{"compound": "fluorinated α-Al2O3(0001), with 10.2 F per nm²", "system": "top Al atom (originally bonded to 3 F and 3 O) carrying 3 acnac (the surface has 3 F fewer; acnac = 4-iminopent-2-en-2-olate), in a rebuilt form of the surface, 1.37 nm² cell", "method": "r2SCAN+rVV10", "remark": "a state may be metastable; crowded by its periodic images; the surface has many rebuilt forms, and lower ones may exist", "net Bader charge on the Al atom [e]": 2.60, "net Bader charge of all ligands [e]": -2.53, "Δz of the Al atom (positive outward) [Å]": 0.07, "shortest surface bond of the Al atom [Å]": 1.87, "number of remaining Al–surface bonds": 3}